Formula	Symmetry	System	Functional	Remark	Result
Y-Co-Ga compound YCo₃Ga₂	P6/mmm, No. 191	Y-site La (6-fold site), 1 in 6	HSE12	-	electronic density of states near the Fermi level (within about 0.4 eV) 0.299 states/eV per atom; spin polarisation near the Fermi level -8.58 %; total magnetic moment per cell 28.1 μ_B; highest spin magnetic moment among all atomic sites 2.024 μ_B
Ti-Ni compound Ti₁₃Ni₂	P1̄, No. 2	Ti-site Mo (next to 3 Ni and 11 Ti), 3.85% Mo	HISS	doubtful: the cell isn't fully relaxed	electronic density of states near the Fermi level (within about 0.4 eV) 0.581 states/eV per atom
Ca-Au-Al compound CaAuAl	Pnma, No. 62	neutral Ca-on-Au antisite, 24-atom cell	r²SCAN+SOC	-	electronic density of states near the Fermi level (within about 0.4 eV) 0.449 states/eV per atom
Nb-Au compound NbAu₂	P6/mmm, No. 191	Nb-site Cd, 1 in 9	DFT-PBEsol	-	electronic density of states near the Fermi level (within about 0.4 eV) 0.404 states/eV per atom
WAlO₄ (tungsten aluminum oxide)	Cmmm, No. 65	W-site La, 1 in 4	DFT-r2SCAN	doubtful: the average over energy may be far from the value at the Fermi level itself, and can even change the other way	electronic density of states near the Fermi level (within about 0.4 eV) 0.119 states/eV per atom
Mn₂ZrSe₄ (manganese zirconium selenide)	P1̄, No. 2	-	DFT-PBEsol	-	electronic density of states near the Fermi level (within about 0.4 eV) 0.609 states/eV per atom; spin polarisation near the Fermi level 4.41 %; highest spin magnetic moment among all atomic sites 3.490 μ_B
Ba₂MgZn₃Si₄ (barium magnesium zinc silicide)	P4̄m2, No. 115	Si-site Pb (site 1 of 3), 12.5% Pb	r²SCAN+SOC	doubtful	electronic density of states near the Fermi level (within about 0.4 eV) 0.265 states/eV per atom
Hf-Ag-Zn compound HfAgZn₁₄	Amm2, No. 38	-	HSE12	-	electronic density of states near the Fermi level (within about 0.4 eV) 0.231 states/eV per atom
MnFe6Ge6	P6/mmm	-	DFT-PBEsol	-	electronic density of states near the Fermi level (within about 0.4 eV) 0.873 states/eV per atom; spin polarisation near the Fermi level -49.60 %; highest spin magnetic moment among all atomic sites 3.637 μ_B
Ca-Pt-Au compound Ca₂PtAu	Fm3̄m, No. 225	neutral Au-on-Pt antisite, 32-atom cell	r²SCAN+D3(BJ)-ATM	-	electronic density of states near the Fermi level (within about 0.4 eV) 0.458 states/eV per atom
ScTe	P63/mmc	Ta substituting for Sc, 1 in 16	DFT-PBEsol	-	electronic density of states near the Fermi level (within about 0.4 eV) 0.682 states/eV per atom
Mg-Pb-Cu-In compound Mg₂PbCu₂In₂	C2/m, No. 12	-	DFT-PBEsol	-	electronic density of states near the Fermi level (within about 0.4 eV) 0.366 states/eV per atom
Hf₇C₂N₅	I4/mmm, No. 139	Hf-site Mo (site 3 of 4), 14.3% Mo	DFT-HSE06	-	electronic density of states near the Fermi level (within about 0.4 eV) 0.254 states/eV per atom
Ta-Ir-Ni compound Ta₂IrNi₈	C2/m, No. 12	-	DFT-PBEsol	doubtful: the average over energy may be far from the value at the Fermi level itself, and can even change the other way	electronic density of states near the Fermi level (within about 0.4 eV) 1.014 states/eV per atom
Ti-Cu-Al compound TiCu₂Al₃	Pm, No. 6	neutral vacancy on the Cu sublattice (11-fold site), 24-atom cell	DFT-HSE06	-	electronic density of states near the Fermi level (within about 0.4 eV) 0.330 states/eV per atom
Nb₄InGaB₂ (niobium indium gallium boride)	P6̄m2, No. 187	In-site Pb, 1 in 4	r²SCAN+rVV10	-	electronic density of states near the Fermi level (within about 0.4 eV) 0.319 states/eV per atom
Au₄In₃Sb (gold indium antimonide)	Pmm2, No. 25	Au-site Hg (next to 2 Au, 3 In and 4 Sb), 25% Hg	N12	-	electronic density of states near the Fermi level (within about 0.4 eV) 0.383 states/eV per atom
WSe6ICl6	P-1	neutral Cl-on-Se antisite (site 3 of 3), 28-atom cell	r²SCAN+D3(BJ)	-	electronic density of states near the Fermi level (within about 0.4 eV) 0.541 states/eV per atom
Ba-Y-Ag-Bi compound Ba₂YAg₃Bi₄	P4̄m2, No. 115	neutral vacancy on the Ba sublattice, 30-atom cell	HSE03	-	electronic density of states near the Fermi level (within about 0.4 eV) 0.258 states/eV per atom
Zr2Sn	I4/mcm	neutral B interstitial, 24-atom cell	DFT (LDA)	-	electronic density of states near the Fermi level (within about 0.4 eV) 0.650 states/eV per atom
Sr-Ir-Ni compound Sr₂IrNi	R3m, No. 160	Ir-site Pd, 1 in 7	DFT-PBEsol	-	electronic density of states near the Fermi level (within about 0.4 eV) 1.053 states/eV per atom
cubic Laves phase Cr₂Nb	-	Cr-site Na, 1 in 16	DFT-PBEsol	-	electronic density of states near the Fermi level (within about 0.4 eV) 0.935 states/eV per atom
La-Ga-Sn compound La₅Ga₂Sn	I4/mcm, No. 140	neutral Sn-on-Ga antisite, 32-atom cell	DFT-HSE06	-	electronic density of states near the Fermi level (within about 0.4 eV) 0.759 states/eV per atom
Ca-Pd-Bi compound CaPd₃Bi	Imma, No. 74	neutral Bi-on-Ca antisite, 30-atom cell	optB88-vdW	-	electronic density of states near the Fermi level (within about 0.4 eV) 0.485 states/eV per atom